{"formula": "amorphous In-Ga-Zn oxide (In:Ga:Zn = 1:2:1)", "case": "O atom (neighbours Ga at 1.94 Å (which has 5 O), Zn at 2.09 Å (4 O), In at 2.23 Å (6 O), In at 2.38 Å (6 O)), defect-free, quenched sample 7, 1 eV broadening, energy scale calibrated to ZnO's measured peak", "xc": "r²SCAN with a full core hole", "remark": "not checked against measurements; a learned potential made the glass", "oxygen K-edge photoabsorption cross section at peak 1 of 3 [Mb]": 1.09, "O K-edge absorption cross section at the 2nd of 3 peaks [Mb]": 0.77, "O K-edge XANES intensity at the top of peak 3 of 3 (as a cross section) [Mb]": 0.84}
{"formula": "(001)-oriented SnF4 surface", "case": "reaction Sn* + 4 F* + CH3COOH(g) → Sn vacancy + SnF3(CH3COO)(g) + HF(g) at a top Sn atom (originally bonded to 6 F), 1.65 nm² surface cell", "xc": "r²SCAN+rVV10", "remark": "this method missed its lab check on which materials etch", "ΔE_rxn per atom removed (overall reaction) [eV]": 4.20}